First-principles data

[PBE+D3(BJ)] rhombohedral Au4InSb [R3] (remark: doubtful: it includes the strain energy of another functional's geometry): E_form = -0.03 eV/atom
[PBE+D3(BJ)] orthorhombic Sn7ZnO8 [Pmm2], biaxially strained by -1.5% in the (001) plane: mean atomic volume = 17.1 Å^3/atom
[r2SCAN] ZrGe2SiS8 [C2/m]: calculated energy band gap = 0.00 eV
[optB88-vdW] hexagonal Pt6SnSi2 [P-62m] (remark: doubtful: it includes the strain energy of another functional's geometry): E_form = -0.35 eV/atom
[MACE-MPA-0+D3(BJ) (machine-learned potential)] orthorhombic Ga4Al2P3Sb3 [Pmm2]: B_0 = 71 GPa
[PBE] orthorhombic Co2PtPd3Ni6 [Pmm2]: mean atomic volume = 12.5 Å^3/atom
[PBEsol] rhombohedral Co3Cu3Sn2 [R3m]: E_form = 0.10 eV/atom
[PBEsol] triclinic KHg [P-1], biaxially strained by -1.5% in the (001) plane: maximum first-shell bond length around potassium = 4.255 angstrom, out-of-plane strain normal to (001) = 1.350 %
[r2SCAN+D3(BJ)] trigonal Al2B4N5P [P3m1], at a pressure of 1.5 GPa: volume change = -4.918 %
[PET-OMat-S (machine-learned potential)] HfTi4C2N3 [R3m], +1% biaxial strain in the (0001) plane: energy relative to the unstrained structure = 3.268 meV per atom, ⟨σ_∥⟩ (tension positive) = 5.044 GPa
[rigid-ion Morse (force field)] orthorhombic Sn2GeSiO8 [Cmm2], ε_[001] = -1.5%, uniaxial: mean atomic volume = 10.3 Å^3/atom
[optB88-vdW] 1T-TaS2: softest optical mode frequency at q = 0 (negative if unstable) = 204.3 cm⁻¹
[PBE] orthorhombic TiTa2NbRu4 [Cmmm], at a pressure of 4 GPa: electronic DOS in a window of about ±0.2 eV centered on the Fermi energy = 0.902 states/eV per atom
[PBEsol] rhombohedral ZrTi4V2N7 [R3m] (remark: doubtful: it includes the strain energy of another functional's geometry): E_form = -1.92 eV/atom
[r2SCAN] monoclinic Sn6SSe3Te2 [C2/m], biaxially strained by -1.2% in the (001) plane: energy relative to the unstrained structure = 2.343 meV per atom, ⟨σ_∥⟩ (tension positive) = -1.081 GPa
[MACE-MPA-0 (machine-learned potential)] Zn2Sc2AlGaO8 [Pm] (remark: without LO-TO splitting): highest-frequency Γ mode without LO–TO splitting = 655 cm⁻¹